Calculations on monoclinic Ag3TiF7 [Cm, no. 8] with PBEsol (remark: doubtful) yield a hole conductivity effective mass (directional harmonic mean) of 4.729 m_e.